Simulation summary

orthorhombic MgAlInS4 [P222] was studied in r²SCAN, where its direction-averaged optical dielectric constant equals 4.575 and its orientationally averaged refractive index in the long-wavelength limit equals 2.139.
Ba4PTe2I [I4/mmm] was studied in PBEsol (remark: doubtful), where its direction-averaged optical dielectric constant equals 6.817 and its orientationally averaged refractive index in the long-wavelength limit equals 2.611.
Within EV93, rhombohedral KYSTe [R3m] is found to have a direction-averaged optical dielectric constant of 5.483, an orientationally averaged refractive index in the long-wavelength limit of 2.341 and a birefringence (ne − no) of -0.419.
triclinic ordered AgAlSeTe0.5S0.5 [P1] was studied in r²SCAN, where its direction-averaged optical dielectric constant equals 6.300 and its orientationally averaged refractive index in the long-wavelength limit equals 2.510.